[ωB97M-V//ωB97X-D3(BJ)] gas-phase DI channel e⁻ + GaOF → 2e⁻ + GaF⁺ + O (remark: not checked against measurements): thermodynamic threshold energy at 0 K = 13.25 eV
[B2GP-PLYP-D3(BJ)//ωB97X-D3(BJ)] gas-phase reaction e + SF₅Br → SF₄Br + F⁺ + 2e (remark: not checked against measurements; a species has a lower, rearranged form): thermodynamic threshold energy at 0 K = 21.53 eV
[ωB97M-V//ωB97X-D3(BJ)] gas-phase ion-pair formation e⁻ + AsH2(NMe2) → AsH(NMe2)⁺ + H⁻ + e⁻ (remark: not checked against measurements): thermodynamic threshold energy at 0 K = 8.85 eV
[CCSD(T)//ωB97X-D3(BJ)] dissociative attachment of a free electron to RuO₂H₂ (gas phase, products RuO₂H⁻ and H) (remark: not checked against measurements; some of this molecule's thresholds have a large triples correction): thermodynamic threshold energy at 0 K = 0.14 eV
[PBE0-D3(BJ)//ωB97X-D3(BJ)] the gas-phase ion-pair formation e⁻ + BMe2Cl → BMeCl⁺ + CH3⁻ + e⁻ (remark: not checked against measurements): thermodynamic threshold energy at 0 K = 11.19 eV
[B2GP-PLYP-D3(BJ)//ωB97X-D3(BJ)] gas-phase dissociative electron attachment e⁻ + BCl3(PMe3) → BCl2(PMe3)⁻ + Cl (remark: not checked against measurements): thermodynamic threshold energy at 0 K = 4.46 eV
[B2GP-PLYP-D3(BJ)//ωB97X-D3(BJ)] gas-phase dissociative ionization e⁻ + AlMe2(GeH3) → AlMe(GeH3) + CH3⁺ + 2 e⁻ (remark: not checked against measurements): thermodynamic threshold energy at 0 K = 13.14 eV
[ωB97M-V//ωB97X-D3(BJ)] electron-induced dipolar dissociation of gaseous ZrOCl into O⁻ and ZrCl⁺ (remark: not checked against measurements): thermodynamic threshold energy at 0 K = 12.83 eV
[r2SCAN-D4//ωB97X-D3(BJ)] gas-phase dissociative ionization e⁻ + SiMe2F(NHSiMe3) → SiMe2(NHSiMe3) + F⁺ + 2 e⁻ (remark: not checked against measurements): thermodynamic threshold energy at 0 K = 24.30 eV
[PBE0-D3(BJ)//ωB97X-D3(BJ)] gas-phase ion-pair formation e⁻ + TaCl3(NEtMe) → TaCl3⁻ + NEtMe⁺ (rearranged) + e⁻ (remark: not checked against measurements; a ground state's spin is unsure): thermodynamic threshold energy at 0 K = 7.69 eV
[CCSD(T)//ωB97X-D3(BJ)] gas-phase dissociative ionization e⁻ + InMe(OH2) → InMe + H2O⁺ + 2 e⁻ (remark: not checked against measurements): thermodynamic threshold energy at 0 K = 12.76 eV
[B2GP-PLYP-D3(BJ)//ωB97X-D3(BJ)] gas-phase reaction e + IrO₂ → IrO + O⁺ + 2e (remark: not checked against measurements; includes a large, rough spin-orbit shift; a ground state's spin is unsure): thermodynamic threshold energy at 0 K = 19.42 eV